DFT results

Compound; Symmetry; System; Functional; Total magnetic moment per cell [μ_B]; Largest atomic spin magnetic moment [μ_B]
Zn2BiVO6; P-1; Cd substituting for Bi, 1 in 4; DFT (PBEsol); 0.998; 0.289
H6Cu3ZnO6Cl2; P-3m1; Ag substituting for Cu, 1 in 6; r2SCAN+rVV10; 6; 0.707